compound; symmetry; case; functional; remark; result
tetragonal YC2; -; no grain boundaries, completely diffuse surface scattering, orientation average; RPBE + a Boltzmann size-effect model; "not checked against measurements; its bulk resistivity comes from a calculation that missed its lab check"; "thin-film resistivity at 295 K and 5 nm thickness 28.7 uOhm cm; thin-film resistivity at 295 K and 10 nm thickness 23.2 uOhm cm; thin-film resistivity at 295 K and 20 nm thickness 20.5 uOhm cm; thin-film resistivity at 295 K and 50 nm thickness 18.9 uOhm cm"
rock-salt TiC; Fm-3m; (110) top surface, current in that plane and perpendicular to [1-10], single crystal with fully diffuse surfaces; r²SCAN + a Boltzmann size-effect model; "not checked against measurements; its bulk resistivity comes from a calculation that missed its lab check"; "thin-film resistivity at 295 K and 5 nm thickness 26.3 uOhm cm; thin-film resistivity at 295 K and 10 nm thickness 19.8 uOhm cm; thin-film resistivity at 295 K and 20 nm thickness 15.9 uOhm cm"
Heusler MgNi2In; -; (110) surface orientation, in-plane transport direction orthogonal to [1-10], no grain boundaries, purely diffuse surface scattering; r²SCAN + a Boltzmann size-effect model; "not checked against measurements; its bulk resistivity comes from a calculation that missed its lab check"; "thin-film resistivity at 295 K and 5 nm thickness 12.8 uOhm cm; thin-film resistivity at 295 K and 10 nm thickness 10.1 uOhm cm; thin-film resistivity at 295 K and 20 nm thickness 8.43 uOhm cm"
half-Heusler MgNiSb; F-43m, #216; no grain boundaries, completely diffuse surface scattering, orientation average; PBEsol + a Boltzmann size-effect model; "not checked against measurements; its bulk resistivity comes from a calculation that missed its lab check"; "thin-film resistivity at 295 K and 5 nm thickness 17.7 uOhm cm; thin-film resistivity at 295 K and 10 nm thickness 13.0 uOhm cm; thin-film resistivity at 295 K and 20 nm thickness 10.4 uOhm cm; thin-film resistivity at 295 K and 50 nm thickness 8.87 uOhm cm"
B20 CoSi; P213; (001) top surface, current along [100], single crystal with fully diffuse surfaces; r²SCAN + a Boltzmann size-effect model; "not checked against measurements; its bulk resistivity comes from a calculation that missed its lab check; leaves out conduction by topological surface states"; "thin-film resistivity at 295 K and 5 nm thickness 227 uOhm cm; thin-film resistivity at 295 K and 10 nm thickness 162 uOhm cm; thin-film resistivity at 295 K and 20 nm thickness 121 uOhm cm"
L12 ScRh3; -; no grain boundaries, completely diffuse surface scattering, orientation average; PBEsol + a Boltzmann size-effect model; "not checked against measurements; its bulk resistivity comes from a calculation that missed its lab check"; "thin-film resistivity at 295 K and 5 nm thickness 21.2 uOhm cm; thin-film resistivity at 295 K and 10 nm thickness 17.5 uOhm cm; thin-film resistivity at 295 K and 20 nm thickness 15.6 uOhm cm; thin-film resistivity at 295 K and 50 nm thickness 14.5 uOhm cm"
B2 AuZn; Pm-3m, #221; no grain boundaries, completely diffuse surface scattering, orientation average; r²SCAN + a Boltzmann size-effect model; "not checked against measurements; its bulk resistivity comes from a calculation that missed its lab check; the phonons aren't converged; the lattice has imaginary phonons at 295 K in one or more functionals"; "thin-film resistivity at 295 K and 5 nm thickness 18.7 uOhm cm; thin-film resistivity at 295 K and 10 nm thickness 14.7 uOhm cm; thin-film resistivity at 295 K and 20 nm thickness 12.5 uOhm cm; thin-film resistivity at 295 K and 50 nm thickness 11.2 uOhm cm"
Al4Ca; I4/mmm, #139; (001) surface orientation, in-plane transport direction orthogonal to [100], no grain boundaries, purely diffuse surface scattering; r²SCAN + a Boltzmann size-effect model; "not checked against measurements; its bulk resistivity comes from a calculation that missed its lab check"; "thin-film resistivity at 295 K and 5 nm thickness 26.8 uOhm cm; thin-film resistivity at 295 K and 10 nm thickness 22.4 uOhm cm; thin-film resistivity at 295 K and 20 nm thickness 20.1 uOhm cm"
Pd2In3; P-3m1, #164; no grain boundaries, completely diffuse surface scattering, orientation average; r²SCAN + a Boltzmann size-effect model; "not checked against measurements; its bulk resistivity comes from a calculation that missed its lab check"; "thin-film resistivity at 295 K and 5 nm thickness 23.2 uOhm cm; thin-film resistivity at 295 K and 10 nm thickness 16.5 uOhm cm; thin-film resistivity at 295 K and 20 nm thickness 12.8 uOhm cm; thin-film resistivity at 295 K and 50 nm thickness 10.4 uOhm cm"
LaPt; Cmcm, #63; (011) surface orientation, in-plane transport direction orthogonal to [100], no grain boundaries, purely diffuse surface scattering; r²SCAN + a Boltzmann size-effect model; "not checked against measurements; its bulk resistivity comes from a calculation that missed its lab check"; "thin-film resistivity at 295 K and 5 nm thickness 40.6 uOhm cm; thin-film resistivity at 295 K and 10 nm thickness 31.9 uOhm cm; thin-film resistivity at 295 K and 20 nm thickness 27.5 uOhm cm"
orthorhombic Ni2Si; -; no grain boundaries, completely diffuse surface scattering, orientation average; PBEsol + a Boltzmann size-effect model; "not checked against measurements; its bulk resistivity comes from a calculation that missed its lab check"; "thin-film resistivity at 295 K and 5 nm thickness 29.0 uOhm cm; thin-film resistivity at 295 K and 10 nm thickness 23.2 uOhm cm; thin-film resistivity at 295 K and 20 nm thickness 20.2 uOhm cm; thin-film resistivity at 295 K and 50 nm thickness 18.5 uOhm cm"
BaAg5; P6/mmm, #191; (0001) surface orientation, in-plane transport direction orthogonal to [11-20], no grain boundaries, purely diffuse surface scattering; r²SCAN + a Boltzmann size-effect model; "not checked against measurements; its bulk resistivity comes from a calculation that missed its lab check"; "thin-film resistivity at 295 K and 5 nm thickness 61.2 uOhm cm; thin-film resistivity at 295 K and 10 nm thickness 50.1 uOhm cm; thin-film resistivity at 295 K and 20 nm thickness 43.9 uOhm cm"